In8 S7 Te1 (R3m) by r2SCAN+rVV10 -> compression modulus 27 GPa
Ta3Sb (Pm-3n) by PBEsol -> compression modulus 202 GPa
Zn2AuInTe4 (I-42m) by r2SCAN -> compression modulus 49 GPa
Hf6 N7 Nb1 (R$\bar{3}$) by r2SCAN -> compression modulus 284 GPa
Li3 N1 O4 (P6$_{3}$/mmc) by r2SCAN+rVV10 -> compression modulus 46 GPa
AgP3 (I-42d) by r2SCAN -> compression modulus 83 GPa
F1 H3 Y2 (Pn$\bar{3}$m) by r2SCAN -> compression modulus 93 GPa
In1 Pa1 Pb2 S6 (P2$_{1}$/c) by PBEsol -> compression modulus 66 GPa
Cs2 O4 Rb2 Ti1 (P$\bar{1}$) by r2SCAN -> compression modulus 28 GPa
Th3SnO8 (P2/c) by r2SCAN -> compression modulus 184 GPa
Ba4 Bi5 Pb1 (C2/m) by r2SCAN+rVV10 -> compression modulus 36 GPa
Pd2ZrS4 (I41/a) by r2SCAN -> compression modulus 118 GPa
MoO(SO4) (P4/n) by r2SCAN+U -> compression modulus 89 GPa
Na2 O6 Ta1 W1 (R32) by r2SCAN -> compression modulus 150 GPa
Cu2MgHfO4 (P2/m) by r2SCAN -> compression modulus 138 GPa
Nd2Cu3Zn3Ge3 (P-62m) by r2SCAN -> compression modulus 92 GPa
Na2Pt3P (R-3m) by r2SCAN -> compression modulus 134 GPa
S1 Se5 (P2/c) by r2SCAN+rVV10 -> compression modulus 17 GPa
Ba2 Cu1 Mo1 O6 (Cmc2$_{1}$) by r2SCAN+U -> compression modulus 115 GPa
Hf1 Na2 Ni1 O4 (C2/c) by r2SCAN+U -> compression modulus 116 GPa
O7 Pt3 Zn1 (Pmn2$_{1}$) by r2SCAN+U -> compression modulus 218 GPa
Ga2Se5 (I4/m) by r2SCAN+rVV10 -> compression modulus 30 GPa
Ta2Nb4InSb (Pmmm) by r2SCAN -> compression modulus 176 GPa
B4 N1 Sc2 Ti1 (R$\bar{3}$m) by r2SCAN -> compression modulus 220 GPa